Calculated properties

Fe11O17 in C2/c by r2SCAN+U -> magnetization M 0.00 μ_B/atom
Pd2IrO6 in P42/mnm by DFT-PBEsol -> V/N 10.7 A^3/atom